r²SCAN run on Ta₃ZrNb₂N₃ [Cm] finished: mean density of states in a window of roughly ±0.4 eV centred on EF = 0.317 states/eV per atom, TaNbN–TaZrN mixing energy (P31m endmembers as reference) = -11.12 meV/atom
GGA-PBEsol run on AuCu(1 0 0) surface [Pmmn], 8.4 Å thick finished: surface formation energy = 1.49 J m⁻²
GGA-PBE run on C11b Cr₂Al [I4/mmm] finished: a = 2.962 Å, c = 8.637 Å, calculated density = 5.742 g/cm³, mean distance to the closest neighbouring atom = 2.465 Å, smallest interatomic separation = 2.382 Å; vs measured: a = 3.004, c = 8.647 Å (C48 type), density 5.633 g/cm³ (X-ray)
PBE+D4 run on MgZnSe₂(112̄0) surface [P3m1], 6.1 Å thick (remark: doubtful: it includes the strain energy of another functional's geometry) finished: surface formation energy = 0.53 J m⁻²
GGA-PBEsol run on InGa₂P₃ [P3m1] finished: a = 3.945 Å, c = 9.707 Å, calculated density = 4.407 g/cm³, mean distance to the closest neighbouring atom = 2.380 Å, smallest interatomic separation = 2.343 Å
GGA-PBEsol run on quartz-type GaPO₄ finished: formation energy from the elements = -2.18 eV per atom; vs measured: formation enthalpy -1413 kJ/mol (trigonal)
LDA run on HfZrTi₂N₄ [P1̄], bismuth-for-titanium substitution, 1 out of 8 (remark: doubtful: it includes the strain energy of another functional's geometry) finished: substitutional energy = 8.85 eV
HSE06@PBE run on SnGeS₂ [Pmc2₁], two-dimensional structure, thickness of 5 layers (remark: doubtful) finished: conduction band minimum below the vacuum level = 3.01 eV
LDA run on InScO₃(1 0 0) surface [C2/m], 17.2 Å thick finished: conduction band minimum below the vacuum level = 4.32 eV
SevenNet-l3i5 (machine-learned potential) run on Ce₂ZrO₆(101̄0) surface [P3̄m1], 13.2 Å thick finished: surface formation energy = 1.09 J m⁻²
GGA-PBE run on Ca₂Pd₂Ge(1 0 0) surface [Fdd2], 7.4 Å thick finished: WF = 3.46 eV
PBE+D3(BJ) run on WMoS₃Te [P6̄m2], bromine-for-sulfur substitution (site 1 of 3), 1 out of 18 (remark: doubtful) finished: total magnetization of the cell = 0.006 μB, maximum site-projected spin moment = 0.001 μB
HSE06@PBE run on Y2O3 [R-3c] finished: computed bandgap energy = 6.10 eV; vs measured: Y2O3 (cubic, Ia-3): band gap 5.6 eV
LDA run on R-phase BiFeO₃ finished: computed largest spacing between adjacent energy levels near the Fermi level = 1.127 eV, computed E_LUMO − E_HOMO = 1.127 eV
rVV10 run on Ga₄Se₃S [Cm] finished: formation energy from the elements = -0.60 eV per atom
TPSS run on Hf2ZrS2Se4 [Cm] finished: direction-averaged hole mass mh (harmonic mean) = 0.348 m0